{"formula": "ScCoH3", "sg": "Cmcm", "case": "(100) surface, 6.9 Å film", "xc": "LDA", "remark": "doubtful: it includes the strain energy of another functional's geometry", "surface energy γ [J/m^2]": 1.93}
{"formula": "RbKMgH4", "sg": "I4mm", "case": "(100) face, 4.1 Å thick film", "xc": "PBEsol", "EA [eV]": 0.78}
{"formula": "HgZn2S3", "sg": "R3m", "xc": "r2SCAN", "average electron effective mass [m₀]": 0.14}
{"formula": "La2Pt3Zn4In", "sg": "P-4m2", "case": "neutral antisite indium on the zinc sublattice (site 2 of 3), 30-atom supercell", "xc": "PBEsol", "D(E) averaged from about 0.4 eV below to about 0.4 eV above EF [states/eV per atom]": 0.555}
{"formula": "rock-salt ZrC", "case": "silver substitutional on zirconium, 1 in every 16 substituted", "xc": "HSE06", "D(E) averaged from about 0.4 eV below to about 0.4 eV above EF [states/eV per atom]": 0.161}
{"formula": "CoPt2Si3", "sg": "P2_1/m", "xc": "WC", "D(E) averaged from about 0.4 eV below to about 0.4 eV above EF [states/eV per atom]": 0.274}
{"formula": "CoNi2Cu3Al6", "sg": "Cmmm", "case": "neutral antisite aluminum on the copper sublattice (next to 8 Al, 3 Cu and 3 Ni), 24-atom supercell", "xc": "HSE06", "D(E) averaged from about 0.4 eV below to about 0.4 eV above EF [states/eV per atom]": 0.144, "spin polarization P close to the Fermi level [%]": -13.27, "cell spin magnetic moment [μ_B]": 2.172, "highest spin moment of any atom [μ_B]": 1.325}
{"formula": "VH4O2Cl2", "sg": "C2/m", "xc": "r2SCAN", "remark": "not the ground state", "highest spin moment of any atom [μ_B]": 2.567}